First-principles data

At the r²SCAN level, Sn3SiGe4 (Amm2) shows a calculated band gap of 0.00 eV. According to rVV10, GeSc2Sb2Te7 (P3m1) has a formation energy of -0.55 eV per atom. At the rigid-ion Morse (force field) level, SnZn2SiO6 (R3) (+3% equibiaxial strain in (11-20), other strain components zero) shows an energy relative to the unstrained cell of 25.31 meV/atom and a mean in-plane stress, positive in tension of 12.45 GPa. According to optB88-vdW, HfSeTe (P3m1) (under uniaxial strain of +2% in the [11-20] direction) has a density of states within about 0.2 eV of the Fermi level of 0.183 states/eV per atom.